Formula, Space group, Method, Polycrystalline shear wave velocity [km s⁻¹], θ_D^el [K]
Ru3Pd4, C2/m, DFT (PBEsol), 3.170, 436.9